Computed values

a 180° domain wall of (010) orientation in ZrO2 in its polar orthorhombic Pca2_1 structure (with the tetragonal pattern kept and the polar layers in register) was studied in r²SCAN (remark: not checked against measurements; the cell's two walls differ), where its wall energy equals 296 mJ/m² and its barrier for the whole wall to move one step (with oxygen staying in its cation tetrahedron) equals 18.9 mJ/m².

a 180° domain wall of (100) orientation in Hf0.5Zr0.5O2 in its polar orthorhombic Pca2_1 structure (with the tetragonal pattern reversed and the polar layers in register, cations ordered in planes that alternate along c, at +2% biaxial strain across the polar axis) was studied in r2SCAN+rVV10 (remark: not checked against measurements), where its wall energy equals 334 mJ/m², its barrier for the whole wall to move one step (with oxygen crossing the cation plane) equals 24.3 mJ/m², its field that removes the barrier for the whole wall to move at 0 K (with oxygen crossing the cation plane) equals 2.3 MV/cm, its change in polarization across the wall (with oxygen crossing the cation plane) equals 140.5 μC/cm² and its expansion across the wall equals -11 pm.